{"formula": "Al2Mg3S6", "sg": "#146", "xc": "HSE06", "calculated Eg (direct) [eV]": 4.13}